bilayer of H-WSeTe (Te-W-Se from the bottom) on H-WSeTe (Se-W-Te from the bottom) sliding from AbA BcB to AbA CaC stacking, sites lettered from the bottom, anions in capitals
functional: LDA
remark: not checked against measurements
C11 (2D, monolayer): 117.4 N/m
C12 (2D, monolayer): 18.4 N/m